| formula | system | theory | remark | O 1s BE shift (initial state only) vs. mean O BE of the defect-free film [eV] | initial-state O 1s core-level shift (CLS) from the same atom's binding energy in the pristine structure [eV] |
|---|---|---|---|---|---|
| low-density amorphous structure of InGaZnO4 at 5.53 grams per cubic centimetre | O atom (neighbours Ga at 1.87 Å (which has 4 O), Ga at 1.91 Å (3 O), In at 2.12 Å (5 O); 3.0 Å from the defect) at an O vacancy (charge 0; the missing O was bonded to 1 In, 1 Ga and 1 Zn; nearest metals Ga at 1.5 Å, Zn at 1.7 Å, In at 2.1 Å, Ga at 2.8 Å and Ga at 3.3 Å) | r²SCAN | not checked against measurements; a learned potential made the glass; with the core hole its sign may differ | 0.56 | -0.29 |